Q: What does HSE06 on r2SCAN geometries give for a Ga atom (neighbours O at 1.88, 1.90 and 1.92 Å; nearest metal Ga at 2.81 Å; 1.78 Å from the defect) with the most spin in its sphere at an O vacancy holding two H (charge +1; as H2; the missing O was bonded to 1 Ga and 2 Zn; nearest metals Ga at 1.8 Å, Zn at 2.6 Å, Zn at 2.8 Å, In at 3.1 Å and Ga at 3.7 Å) in a-InGaZnO4 (low density, 4.75 g/cc) (remark: not checked against measurements; a learned potential made the glass; the structure isn't a minimum in HSE06; this method's Ga and In couplings were 30 to 70% too small in two measured radicals; the isotropic part lacks core polarization; this form is never the stable one in HSE06)?
A: The isotropic hyperfine coupling a_iso of gallium-69 is 3034 MHz, the principal ⁶⁹Ga hyperfine coupling constant of smallest magnitude is 2958 MHz, the intermediate-magnitude principal value of the ⁶⁹Ga hyperfine tensor is 2960 MHz and the ⁶⁹Ga hyperfine principal value (largest in magnitude) is 3185 MHz.